| Crystal | Symmetry | Functional | Density of states within about 0.4 eV of the Fermi level [states/eV per atom] |
|---|---|---|---|
| Cu6Sn5 | C2/c | r2SCAN | 0.312 |